Simulation summary

r2SCAN+D3(BJ) predicts that the (11-20) surface of KYS2 (space group R-3m) (6.1 Å film) has an E_vac − E_CBM of 2.29 eV.